formula; symmetry; functional; remark; bulk over shear modulus; longitudinal sound speed [km/s]; transverse sound speed [km/s]; mean sound speed [km/s]; Debye temperature [K]; minimum lattice thermal conductivity [W/(m K)]
Rb3NaMo2O8; #164; r²SCAN; -; 1.77; 3.64; 2.07; 2.30; 259; 0.62
Fe2HfGe; Fm-3m; r²SCAN; -; 1.26; 5.25; 3.27; 3.60; 455; 1.2
Fe5Ni; #65; r²SCAN; metallic, and in good metals electrons carry most of the heat; 2.38; 5.99; 3.11; 3.48; 457; 1.3
La3YSn12; #123; r²SCAN; metallic, and in good metals electrons carry most of the heat; 2.40; 3.57; 1.85; 2.07; 205; 0.45